First-principles data

We ran r²SCAN+rVV10 on a zero-bias junction of w-Zn0.67Mg0.33O(0001) with N-terminated HfN(111) on both sides (8-cation-plane alloy film, zigzag-chain minority-cation order, HfN (rock salt) strained to match, abrupt contacts, single-domain state, planes indexed from the contact P points away from) (remark: not checked against measurements; an electrode reconstructed) and found that its polar cation–anion offset (out of plane, cation plane no. 7) is 0.59 Å and its polar cation–anion offset (out of plane, cation plane no. 8) is 0.60 Å. We ran HSE06 hybrid DFT on C on Si's site near the interface of nitrided SiO2 on the polar faces of 4H-SiC (0.7 Å into the 4H-SiC from interface 1, the Si face, (0001), of 4H-SiC against nitrided SiO2, at a site bonded to 3 C + 1 N) (remark: one site in one model; this method missed its lab check) and found that its (0/-2) charge transition level above the a-SiO2 VBM is 5.67 eV and its E_c − E(0/-2), amorphous SiO2 is 1.80 eV. When the gas-phase protolysis Ti(N(CH3)2)3Cp + HCOOH → Ti(N(CH3)2)3(HCOO) + CpH is calculated with transition-state theory with Eckart tunneling on ωB97M-V//ωB97X-D3(BJ) (remark: this method missed its lab check on rates; part of the path wasn't followed, so the barrier may be higher), the log10 of the high-pressure-limit rate constant (cm³ molecule⁻¹ s⁻¹) at 100 °C is -25.7, the log10 of the high-pressure-limit rate constant (cm³ molecule⁻¹ s⁻¹) at 200 °C is -23.6, the log10 of the high-pressure-limit rate constant (cm³ molecule⁻¹ s⁻¹) at 300 °C is -22.1 and the log10 of the high-pressure-limit rate constant (cm³ molecule⁻¹ s⁻¹) at 400 °C is -21.1. When the Si-H cleavage reaction between the OH⁻ anion and SiGe in aqueous media (cluster model: SiH(GeH3)F-H) (explicit solvation by 3 further H2O, 1 mol dm⁻³ etchant, by an associative mechanism) is calculated with ωB97M-V/SMD//B3LYP-D4 (remark: this method missed its lab check; rough, as its top isn't a saddle), the gas-phase electronic contribution to ΔG‡ at 25 °C is 64.8 kJ mol⁻¹, the continuum solvation component of the Gibbs free energy barrier at 25 °C is 3.3 kJ mol⁻¹, the zero-point energy contribution to the Gibbs free energy of activation at 25 °C is -19.3 kJ mol⁻¹, the thermal enthalpy contribution to the Gibbs free energy of activation at 25 °C is 0.9 kJ mol⁻¹ and the entropic component of the activation free energy (−TΔS, 25 °C) is -5.1 kJ mol⁻¹. When the band of the O-H stretch of hydrogen-bonded OH bonded to Hf and Si (one mode per cell) at the reacting site after the step Hf-O-H* + InMe3 → Hf-O-InMe2* + CH4 (earlier: HfCl4 binds at O-H and loses Cl as HCl, then H2O replaces the grafted group's Cl with OH, releasing HCl (three times)) on alpha-cristobalite SiO2 (101) surface carrying 4.9 × 10¹⁴ single silanols/cm² (computational cell 1.6 nm² in area) is calculated with r²SCAN+rVV10 (remark: such values missed their lab check in r2SCAN+rVV10; the product may have lower forms), the harmonic frequency is 3617 1/cm and the harmonic wavenumber after deuteration (H → D) is 2632 1/cm. When In replacing Hf (InHf) in hafnium oxide in No. 29 (charge +1, spin 1, about C1 symmetry, nucleus: O with 3 Hf at 2.04 to 2.25 Å, 2.42 Å from the atom with the most spin) is calculated with HSE06 hybrid DFT (remark: a lower, rearranged state exists; the electron may be partly the host's own), the isotropic hyperfine interaction with the oxygen-17 nucleus is -15.4 MHz, the ¹⁷O anisotropic hfi parameter (A∥ − a)/2 is -16.8 MHz, the ¹⁷O nuclear quadrupole coupling e²Qq/h is -3.50 MHz, the asymmetry of the EFG tensor is 0.65, the net unpaired spin inside the atomic Voronoi polyhedron is 0.203 electrons and the integrated s spin density inside the atomic PAW sphere is 0.005 electrons. We ran HSE06 hybrid DFT on Au on Al's site in wurtzite AlN in P63mc (net spin 2 μB at charge 0 and 1 μB at charge -1) (remark: such energies were too low in their lab check) and found that its vertical photoluminescence energy for electron capture at charge 0 is 3.05 eV, its vertical optical transition energy for electron ionization at q = -1 is 4.14 eV, its E_em for hole capture at q = -1 (vertical, if radiative) is 1.46 eV and its E_opt (vertical), hole photoionization to the valence band from charge 0 is 2.55 eV. We ran r²SCAN+rVV10 on the band of the bend of OH bonded to two Al (the 3rd highest in wavenumber of 3 such; one mode per cell) at the reacting site before the step O-H* + SiPh(OMe)3 → O-SiPh(OMe)2* + MeOH on hydroxylated α-Al2O3(0001) surface with 15.3 bridging OH groups per nm² (computational cell 1.4 nm² in area) (remark: not checked against measurements; less sure, as it couples to atoms that were held) and found that its IR intensity per cell from the dynamic dipole normal to the surface is 4.9 km/mol. We ran r²SCAN on r²SCAN+rVV10 geometries on the reaction Ti-O + NH3 → Ti-NH2 + H-O of one molecule with one Ti-O bond in TiSi2O6 with an amorphous structure (average of 3 typical bonds) (remark: barely checked against measurements; a learned potential made the glass; probably about 0.2 eV too low, to judge by coupled cluster on molecules; the search is unsure in glasses with a metal; at some sites the attacked bond doesn't fully break; at some sites a higher saddle may lie on the way) and found that its reaction barrier measured from the free molecule and the empty glass is 1.26 eV. When Cl loss from Si2Cl6* to give SiCl2SiCl3* and Cl* on the Si-terminated (10-12) facet of NbSi2 already carrying 5.2 Br adatoms per nm² (slab area 1.53 × 10⁻¹⁴ cm² per cell) is calculated with rev-vdW-DF2 (remark: this method missed its lab check on clean surfaces' barriers; DFT didn't follow the whole path), the transition-state energy relative to the gas-phase reactant is 0.39 eV. When the reaction Cu(P(CH3)3)(Cp)* → Cu(P(CH3)3)* + (Cp)* on Al-terminated θ-CuAl2(001) precovered with 6.0 C2H5 per nm² (slab area 1.83 × 10⁻¹⁴ cm² per cell) is calculated with optB88-vdW//rev-vdW-DF2 (remark: the same calculation in rev-vdW-DF2 missed its lab check on clean surfaces' barriers; the saddle has no imaginary mode on a rigid slab; the surface itself rearranges; the layer rearranges into a higher form than its reference, and a lower one may exist; the search may have missed a lower arrangement of the layer; getting through the layer probably has a higher barrier), the transition-state energy relative to the gas-phase reactant is 1.31 eV. We ran r2SCAN meta-GGA on an extra In atom in amorphous Zn2SiO4 (charge +1, mean over cells' lowest sites) (remark: a learned potential made the glass) and found that its QTAIM charge of In is 1.15 e and its N↑ − N↓ is 0.0 μB. When an O atom (bonded to 2 In and 2 Zn; 2.56 Å from the defect) at an O vacancy holding one H (charge -1; as H on metal; the missing O was bonded to 1 In and 3 Zn; nearest metals In at 1.5 Å, Zn at 1.8 Å, Zn at 1.9 Å, Zn at 2.2 Å and In at 3.3 Å) in amorphous ternary oxide containing indium and zinc in a mole ratio of 1 to 3 is calculated with HSE06 on r²SCAN geometries (remark: such values missed their lab check; a learned potential made the glass; it may ionize in a larger cell; metals trap two of the electrons, and in HSE06 such forms are almost never as stable as charge +1), the C_Q(¹⁷O) is -1.81 MHz. We ran r²SCAN molecular dynamics on one impact of a neutral 35 eV Ar atom on restructured bare β-Si3N4(0001) surface (perpendicular incidence, impact site 0.1 Å from the centre of the largest hollow among the top atoms, path missing N (1.7 Å below the top) by 0.24 Å and Si (1.9 Å below the top) by 1.54 Å, slab temperature 0 K) (remark: one trajectory, not a mean) and found that its Ar projectile depth at deepest penetration (from the topmost host atom, positive downward) is 1.52 Å, its minimum projectile–N distance along the trajectory is 1.62 Å, its minimum projectile–Si distance along the trajectory is 1.80 Å, its maximum recoil energy E_r,max of Si slab atoms is 3.26 eV and its maximum recoil energy E_r,max of N slab atoms is 13.41 eV. When the conversion of adsorbed HCOOH to adsorbed HCOO plus adsorbed hydrogen on Rh(111) covered beforehand by 1.3 hfac per nm² (1.57 nm² cell, hfac: hexafluoroacetylacetonate) is calculated with rev-vdW-DF2 (remark: this method missed its lab check on clean surfaces' barriers; the clean surface's value is doubtful; the clean surface's cell may differ in width), the E_TS(covered) − E_TS(clean), both relative to the gas phase is -0.09 eV. We ran G₀W₀@r²SCAN + r²SCAN+rVV10 relaxation energies on Pd on Mo's site in 2H-MoSe2 in P63/mmc (remark: less sure for a partly filled d or f shell; a charge may not be stable; not converged with the cell's size; not checked against measurements) and found that its double acceptor level (-/2-) above E_v is 1.30 eV. When oxygen interstitial near the heterointerface of an amorphous HfO2 film on amorphous In2O3 (1.0 Å into the amorphous In2O3 from interface 1, bonded to 1 Hf + 2 In at charge +2, bonded to 2 Hf + 2 In at charge -2, Fermi level at the VBM of amorphous In2O3, against O2 molecules) is calculated with HSE06 hybrid DFT (remark: one site in one model; the defect moves or rebonds away from this site; not converged with the cell's size; its depth differs with its charge; not checked against measurements), the formation energy, charge state -1 is 2.99 eV and the formation energy, charge state -2 is 4.25 eV. When the wet-etch reaction in which liquid water breaks the Si-Si bond of silicon modeled as a Si(OH)3-SiF3 cluster (3 additional explicit water molecules, pure water, associative mechanism) is calculated with LC-ωPBE-D3(BJ)/SMD//B3LYP-D4 (remark: this method missed its lab check; the change with temperature is unreliable), the log₁₀(k_TST/s⁻¹) per bond (pure H₂O, 80 °C) is 1.9 and the log₁₀(k_TST/s⁻¹) per bond (pure H₂O, 160 °C) is 2.4. We ran r2SCAN meta-GGA on an O atom (bonded to 3 Ga; 3.13 Å from the defect) at an O vacancy holding one H (charge -1; as H on metal; the missing O was bonded to 2 Ga and 1 Zn; nearest metals Ga at 1.3 Å, Ga at 1.7 Å, Zn at 2.1 Å, Ga at 3.0 Å and Ga at 3.5 Å) in amorphous In-Ga-Zn-O (In:Ga:Zn = 1:4:1) (remark: not checked against measurements; a learned potential made the glass; metals trap two of the electrons, and in HSE06 such forms are almost never as stable as charge +1; without the cell's charged background, about 0.2 eV higher per unit of positive charge; with the core hole its sign may differ) and found that its O 1s binding energy shift in the initial-state approximation, relative to the O mean in the pristine film is 0.59 eV and its initial-state oxygen 1s core-electron binding energy minus that of the same atom without the defect is -0.12 eV. When the product complex of the gas-phase abstraction Ru(dmbd)(CO)3 + O → Ru(CH3C(CH2)C(CH2)CH2)(CO)3 + OH (triplet; dmbd: 2,3-dimethylbutadiene) is calculated with ωB97M-V//ωB97X-D3(BJ) (remark: not checked against measurements), the enthalpy minus the summed enthalpies of the isolated reactants, all at 298 K is -154.5 kJ mol⁻¹. When a H–Na defect pair (H_i–Na_Mg) in magnesium oxide (q = 0) is calculated with r2SCAN meta-GGA, the Bader charge of one O atom 1.6 Å from the defect center is -1.48 e, the 2-atom average of the O net atomic charge (Bader) at 2.1 Å from the defect center is -1.65 e, the 2-atom average of the O net atomic charge (Bader) at 2.5 Å from the defect center is -1.65 e, the 2-atom average of the Mg net atomic charge (Bader) at 2.6 Å from the defect center is 1.67 e, the Bader charge of one Mg atom 2.7 Å from the defect center is 1.67 e and the 2-atom average of the Mg net atomic charge (Bader) at 2.8 Å from the defect center is 1.67 e. When P on O's site in bixbyite In2O3 in Ia-3 (charge +3, P relaxed off the site, like an interstitial beside a vacancy, no free-carrier scattering, 1e20 defects/cm³) is calculated with PBEsol (partly with r²SCAN force constants) + T-matrix and Boltzmann transport (remark: the same calculation in r2SCAN missed its lab check on dopants that give free carriers; the defect's scattering is probably a little low), the lattice contribution to thermal conductivity at 300 K including boundary scattering with L_b = 20 nm is 2.55 W/mK, the lattice contribution to thermal conductivity at 300 K including boundary scattering with L_b = 100 nm is 3.38 W/mK and the lattice contribution to thermal conductivity at 300 K including boundary scattering with L_b = 1000 nm is 4.86 W/mK. When gaseous Mo(OSiF(OSiH3)2)(OH)Cl4 is calculated with ωB97X-D3(BJ), the μ is 2.56 D. When the gas-phase dissociative electron attachment e⁻ + SbH(tBu)2 → SbH(tBu)⁻ + tBu is calculated with PBE0-D3(BJ)//ωB97X-D3(BJ) (remark: not checked against measurements), the thermodynamic threshold energy at 0 K is 0.74 eV.